| Compound | Case | Functional | Remark | Energy of the crystal that it was cut from relative to the bulk monoclinic (P21/c) phase [meV per cation] |
|---|---|---|---|---|
| polar o-phase (Pca21) HfO₂ (110) film with 3 layers of metal ions and vacuum on both sides | polar axis [001], no adsorbates | one-shot HSE06 on r²SCAN+rVV10 orbitals and geometries | not checked against measurements | 71.9 |